SiO2(101) (α-cristobalite, 4.9 single silanols/nm²), reaction O-BCl2* + N2H4 → O-BCl(NHNH2)* + HCl (co-reactant's ligand exchange; following O-H* + BCl3 → O-BCl2* + HCl; the grafted B is bonded to one O of the surface), 1.63 nm² cell
functional: rev-vdW-DF2//r2SCAN+rVV10
remark: not checked against measurements
adsorption energy E_ads of the reactant (negative = exothermic): -1.67 eV
reaction energy from separated reactants to separated products: -0.32 eV
reaction energy ΔE at the best site sampled, with reactants and products at infinite separation: -0.76 eV

β-Si3N4(0001) with a mixed termination of 6.0 NH2 nm⁻² and 6.0 NH nm⁻², etch step (*N)2(*NH)SiF + HF(g) → (*N)2SiF2···*NH2 (HF adding across the Si-N back bond (to *NH); biaxially strained by +2%), 1.56 nm² cell
functional: r2SCAN+rVV10
remark: not checked against measurements
adsorption energy E_ads before reaction (negative = exothermic): -0.82 eV

β-phase ZrF4(100), ligand transfer F* + SiCl3(CH3) → Cl* + SiFCl2(CH3), which hands Cl to a top Zr atom (originally bonded to 6 F), 1.54 nm² cell
functional: ωB97M-V//r2SCAN+rVV10
remark: not checked against measurements
E_ads before reaction (negative = bound): -0.73 eV
reaction energy from the separated reactants to the separated products: -0.23 eV
energy change from the separated reactants to the products as adsorbed, desorption not included: -0.80 eV
reaction energy of the product desorption step: 0.57 eV

Si0.5Ge0.5(100)-(2×1) with one Cl per dimer atom, etch step (*Si)GeCl3 + H(g) → *Si• + GeHCl3(g) (H• breaking the last Ge-Si back bond, from the Ge side; once the site has reacted with 2 Cl2), at a site where one Ge atom starts bonded to Cl at 2.17, Cl at 2.17, Cl at 2.17, Si at 2.52 Å, 1.22 nm² cell
functional: r2SCAN+rVV10
remark: not checked against measurements; includes the strain of a crowded layer; one random arrangement of the alloy
E_ads before reaction (negative = bound): -0.08 eV
lowest reaction energy found among the sites, separated reactants to separated products: -2.93 eV

diamond(100)-(2×1), with one H on each dimer atom, etch step H(g) → H (on its neighbour C), with the surface's C-C parted (the first reaction of H• near the C-C back bond of (*C)2(*CH)CH), 1.01 nm² cell
functional: ωB97M-V//r2SCAN+rVV10
remark: not checked against measurements
E_ads before reaction (negative = bound): 0.05 eV
reaction energy from the separated reactants to the product: 0.78 eV

H-Ge(110) surface with each top Ge atom singly terminated, etch step (*Ge)(*GeH)2Ge(CH3) + H2O(g) → (*Ge)(*GeH)Ge(CH3)(OH) + *GeH2 (H2O breaking the Ge-Ge chain bond), 1.36 nm² cell
functional: HSE06-D3(BJ)//r2SCAN+rVV10 with a ωB97M-V cluster correction
remark: not checked against measurements
adsorption energy E_ads before reaction (negative = exothermic): -0.17 eV
reaction energy from separated reactants to product: 1.45 eV

(01-12) InF3, ligand transfer F* + TiCl4 → Cl* + TiFCl3, which hands Cl to a top In atom (originally bonded to 6 F; already with 2 Cl in place of as many F), 1.17 nm² cell
functional: HSE06-D3(BJ)//r2SCAN+rVV10
remark: not checked against measurements
E_ads before reaction (negative = bound): -1.80 eV

Si(100)-(2×1), with one H on each dimer atom, etch step H2O2(g) → H2O (near the surface, with no covalent bond to it) + O (on the site's neighbour Si and the site's own Si), with the surface's Si-Si (the named bond) parted (the first reaction of H2O2 near the Si-Si back bond of (*Si)2(*SiH)Si(OH)), 1.18 nm² cell
functional: RPBE//r2SCAN+rVV10
remark: not checked against measurements
adsorption energy E_ads before reaction (negative = exothermic): -0.03 eV
reaction energy from separated reactants to product: -4.31 eV

bare GaP(110), reaction Zn(C2H5)2(g) → ZnC2H5* + C2H5* (dissociative adsorption; ZnC2H5 goes to the P atom and C2H5 to the Ga atom) at two bonded surface atoms (bare Ga and bare P), 1.25 nm² cell
functional: HSE06-D3(BJ)//r2SCAN+rVV10
remark: not checked against measurements
adsorption energy E_ads of the reactant (negative = exothermic): -1.24 eV
reaction energy relative to the separated reactants: -1.97 eV

surface-fluorinated monoclinic HfO2(-111) (F coverage: 18.3 atoms/nm²), ligand transfer F* + SiF2Cl2 → Cl* + SiF3Cl, which hands Cl to a top Hf atom (originally bonded to 5 F and 3 O), 1.31 nm² cell
functional: ωB97M-V//r2SCAN+rVV10
remark: not checked against measurements; the starting site has a lower form; the surface is metastable, as it has a lower form
E_ads before reaction (negative = bound): -0.58 eV
energy change from the separated reactants to the products as adsorbed, desorption not included: -0.18 eV
energy change of reaction at infinite separation of reactants and products, using the lowest-energy form of the surface found: -0.16 eV

hydroxylated β-Ga2O3(010) with 5.8 terminal and 5.8 bridging OH/nm², reaction OH* + phenol → OPh* + H2O (surface group's replacement), 1.37 nm² cell
functional: RPBE//r2SCAN+rVV10
remark: not checked against measurements
E_ads before reaction (negative = bound): 0.09 eV
reaction energy from separated reactants to separated products: 0.23 eV
overall reaction energy at the best site found, separated reactants to separated products: 0.29 eV
E_rxn with the gaseous product still adsorbed, relative to the separated reactants: 0.62 eV
E_des (product): -0.39 eV

surface-fluorinated bixbyite In2O3(111) (F coverage: 10.1 atoms/nm²), etch step HF(g) → F (on 1 In) + H (on 1 O) (HF splitting its H-F bond, starting over In and O), 1.78 nm² cell
functional: r2SCAN+rVV10
remark: not checked against measurements; the surface has many forms, and lower ones may exist
E_ads before reaction (negative = bound): -1.14 eV
reaction energy from the separated reactants to the product: -0.65 eV

ScF3(100) (6-fold coordinated site), ligand transfer F* + SiCl2(CH3)2 → Cl* + SiFCl(CH3)2, which hands Cl to a top Sc atom (originally bonded to 6 F), 1.62 nm² cell
functional: rev-vdW-DF2//r2SCAN+rVV10
remark: not checked against measurements
E_ads before reaction (negative = bound): -0.80 eV

bare AlN(11-20), reaction CBr4(g) → CBr3* + Br* (dissociative adsorption; CBr3 goes to the N atom and Br to the Al atom) at two bonded surface atoms (bare Al and bare N), 1.07 nm² cell
functional: HSE06-D3(BJ)//r2SCAN+rVV10
remark: not checked against measurements
adsorption energy E_ads of the reactant (negative = exothermic): -1.24 eV
reaction energy relative to the separated reactants: -3.77 eV

clean α-MoO3(010) surface, ligand transfer O* + CH3COCl → O-CO(CH3)* + Cl*, which hands Cl to a top Mo atom (originally bonded to 6 O), 1.29 nm² cell
functional: ωB97M-V//r2SCAN+rVV10
remark: not checked against measurements; the slab may be too thin
E_ads before reaction (negative = bound): -0.41 eV
reaction energy from the separated reactants to the product: 0.52 eV

clean InAs(001)-β2(2×4), reaction In(CH3)3(g) → In(CH3)2* + CH3* (dissociative adsorption; In(CH3)2 goes to the As atom and CH3 to the In atom) at a threefold atom at the trench's edge and the dimer atom that it bears (bare In and bare As), 2.96 nm² cell
functional: r2SCAN+rVV10
remark: not checked against measurements
E_ads before reaction (negative = bound): -0.80 eV
reaction energy relative to the separated reactants: -1.32 eV

hexagonal La2O3(0001) hydroxylated to 10.0 OH/nm², reaction O-La(iPrCp)2* + H2O → O-La(iPrCp)(OH)* + iPrCpH (co-reactant's ligand exchange; following O-H* + La(iPrCp)3 → O-La(iPrCp)2* + iPrCpH; the grafted La is bonded to one O and two OH of the surface), 1.20 nm² cell
functional: rev-vdW-DF2//r2SCAN+rVV10
remark: not checked against measurements
E_ads before reaction (negative = bound): -0.69 eV
reaction energy from separated reactants to separated products: 0.77 eV
overall reaction energy at the best site found, separated reactants to separated products: 0.22 eV
E_rxn with the gaseous product still adsorbed, relative to the separated reactants: -0.18 eV
E_des (product): 0.96 eV

amorphous AlOF, ligand transfer F* + Al(C2H5)3 → C2H5* + AlF(C2H5)2, which hands C2H5 to a top Al atom (originally bonded to 4 F and 2 O), 1.39 nm² cell
functional: r2SCAN+rVV10
remark: not checked against measurements; one site of one small amorphous model; the starting site has a lower form
E_ads before reaction (negative = bound): -1.46 eV
reaction energy from the separated reactants to the separated products: 0.19 eV
energy change from the separated reactants to the products as adsorbed, desorption not included: -1.44 eV
reaction energy of the product desorption step: 1.63 eV

(110) ZnF2, ligand transfer F* + AlCl3 → Cl* + AlFCl2, which hands Cl to a top Zn atom (originally bonded to 5 F), 1.65 nm² cell
functional: rev-vdW-DF2//r2SCAN+rVV10
remark: not checked against measurements
E_ads before reaction (negative = bound): -2.40 eV
reaction energy from the separated reactants to the separated products: -0.53 eV

4H-SiC(0001) fully OH-covered, one OH per top Si atom, reaction O-H* + InMe3 → O-InMe2* + CH4 (first ligand exchange), 0.98 nm² cell
functional: HSE06-D3(BJ)//r2SCAN+rVV10 with a ωB97M-V cluster correction
remark: not checked against measurements; on the hexagonally stacked one of this polytype's two terraces
adsorption energy E_ads of the reactant (negative = exothermic): -0.70 eV
reaction energy from separated reactants to separated products: -1.76 eV
net energy change for adsorption plus surface reaction, starting from separated reactants and excluding product desorption: -1.95 eV
energy cost of releasing the product molecule from the surface into the gas phase: 0.19 eV

SrTiO3(001) (tetragonal phase, TiO2 termination, no adsorbates), etch step Br2(g) → Br (on 1 O) + Br (on 1 Ti) (Br2 breaking its Br-Br bond), 1.21 nm² cell
functional: r2SCAN+rVV10
remark: not checked against measurements
E_ads before reaction (negative = bound): -0.79 eV
reaction energy from the separated reactants to the product: -0.85 eV

bare rutile TiO2(110), reaction NH3 → NH2* + H* (dissociative adsorption), 1.15 nm² cell
functional: r2SCAN+rVV10
remark: not checked against measurements; sensitive to the slab's thickness
E_ads before reaction (negative = bound): -1.42 eV
reaction energy relative to the separated reactants: -0.68 eV

otherwise unpassivated GaN(10-10) surface, reaction H2(g) + Cl* → H* + HCl(g) (exchange with a surface group; the molecule's H atom bonds to the surface group's Cl atom, and the rest of the molecule stays on the surface) at a surface Ga atom, a neighbouring N bears H, 1.32 nm² cell
functional: ωB97M-V//r2SCAN+rVV10
remark: not checked against measurements
E_ads before reaction (negative = bound): -0.21 eV
reaction energy from separated reactants to separated products: 1.20 eV

bare GaAs(111)A(2×2) slab, reaction GaCl3(g) → GaCl2* + Cl* (dissociative adsorption; GaCl2 goes to the As atom and Cl to the Ga atom) at two bonded surface atoms (bare Ga and bare As), 1.66 nm² cell
functional: rev-vdW-DF2//r2SCAN+rVV10
remark: not checked against measurements
E_ads before reaction (negative = bound): -1.52 eV
reaction energy relative to the separated reactants, product at the best site found: 0.00 eV

clean (100) surface of Cu, reaction NH3 → NH2* + H* (dissociative adsorption), 1.01 nm² cell
functional: rev-vdW-DF2//r2SCAN+rVV10
remark: not checked against measurements
E_ads before reaction (negative = bound): -0.74 eV
reaction energy relative to the separated reactants: -0.32 eV
reaction energy relative to the separated reactants, product at the best site found: -0.37 eV

clean InN (11-20), reaction GeH4(g) → GeH3* + H* (dissociative adsorption; GeH3 goes to the N atom and H to the In atom) at two bonded surface atoms (bare In and bare N), 1.40 nm² cell
functional: rev-vdW-DF2//r2SCAN+rVV10
remark: not checked against measurements
E_ads before reaction (negative = bound): -0.39 eV
reaction energy relative to the separated reactants: -1.32 eV

bare InP(110), reaction H2O(g) → OH* + H* (dissociative adsorption; OH goes to the In atom and H to the P atom) at two bonded surface atoms (bare In and bare P), 1.47 nm² cell
functional: r2SCAN+rVV10
remark: not checked against measurements
adsorption energy E_ads of the reactant (negative = exothermic): -0.99 eV
reaction energy relative to the separated reactants: 0.35 eV
reaction energy from the separated reactants to the product, at the best site found: -0.47 eV

clean RuO2(110) slab, etch step NF3(g) → F (on 1 Ru) + NF2 (on 1 Ru) (NF3 breaking its N-F bond), 1.18 nm² cell
functional: rev-vdW-DF2//r2SCAN+rVV10
remark: not checked against measurements; its electronic state is in doubt; r2SCAN+rVV10's magnetism here may be an artefact
E_ads before reaction (negative = bound): -0.70 eV
reaction energy from the separated reactants to the product: -2.59 eV

clean w-ZnO(10-10), reaction SiH2(NEt2)2 → SiH2(NEt2)* + NEt2* (dissociative adsorption), 1.34 nm² cell
functional: rev-vdW-DF2//r2SCAN+rVV10
remark: not checked against measurements
E_ads before reaction (negative = bound): -2.62 eV
reaction energy relative to the separated reactants: -1.72 eV
reaction energy relative to the separated reactants, product at the best site found: -1.92 eV

α-Al2O3(0001) slab with a fluorinated surface holding 10.2 F per nm², ligand transfer F* + SiCl(CH3)3 → Cl* + SiF(CH3)3, which hands Cl to a top Al atom (originally bonded to 2 O and 2 F), 1.37 nm² cell
functional: rev-vdW-DF2//r2SCAN+rVV10
remark: not checked against measurements; the starting site has a lower form
E_ads before reaction (negative = bound): -0.70 eV
reaction energy from the separated reactants to the separated products: -0.15 eV
energy change from the separated reactants to the products as adsorbed, desorption not included: -0.88 eV
reaction energy of the product desorption step: 0.73 eV